An O atom (bonded to 1 In and 2 Ga at 1.81 to 2.25 Å) in amorphous InGaZnO4 (defect-free, quenched sample 5) was studied in LAK on r²SCAN geometries (remark: such values missed their lab check; a learned potential made the glass), where its NQCC C_Q for ¹⁷O equals 5.23 MHz.